Simulation summary

| Formula | Space group | Case | Functional | Remark | Result |
|---|---|---|---|---|---|
| rhombohedral elemental antimony | R-3m | point defect Co_{Sb}, 1 out of 32 | DFT-PBEsol | - | lattice constant a 4.248 Å; lattice constant c 10.99 Å; mean distance from the doped site to its 6 nearest neighbours 2.604 Å; change in volume per atom -3.864 % |
| La8As3P3N | R-3m | Se substituting for P, 1 in 6 | DFT (LDA) | - | density of states within about 0.4 eV of the Fermi level 0.555 states/eV per atom |
| tetragonal AgFeI4 | I-4 | point defect Se_{I}, 5% Se substitution | DFT-HSE06 | not the ground state | net spin moment of the cell 24 μB; largest spin moment on one atom 3.796 μB |
| cubic LiInRh4O8 | F-43m | neutral point defect V_{O} (next to 1 In and 3 Rh), supercell of 28 atoms | DFT-r2SCAN | - | mean outward shift of the defect site's first shell of neighbours -0.197 Å; largest shift of a host atom 0.473 Å |
| MnCr2TeO8 | Cmmm | (010) surface, 9.6 Å film | MS0 | not the ground state | calculated band gap 0.00 eV |
| tetragonal Ti8Ta | I4/mmm | (110) facet, film 18.4 angstroms in thickness | HSEsol | - | calculated band gap 0.00 eV |
| monoclinic Sc5SeS5 | C2/m | (100) facet, film 5.5 angstroms in thickness | DFT (LDA) | doubtful: it includes the strain energy of another functional's geometry | surface energy 1.85 J/m2 |
| hexagonal Cu6InSn | P-6m2 | (11-20) facet, film 10.9 angstroms in thickness | DFT-PBEsol | - | surface energy 1.24 J/m2 |
| Co6PdPtNi | Cm | - | DFT-PBEsol | - | net magnetic moment 1.28 μB/atom |
| rhombohedral ordered Hf0.75Ti0.25S2 | R-3m | two-dimensional crystal, 3 monolayers | DFT (LDA) | - | calculated band gap 0.54 eV |
| tetragonal Sr2Cu2OSeF2 | P4mm | - | DFT-r2SCAN | doubtful | hole mass (harmonic mean over directions) 1.099 m_e |
| Mn2Ga2Sn | P-3m1 | (10-10) surface, 7.5 Å film | DFT-r2SCAN | - | calculated band gap 0.00 eV |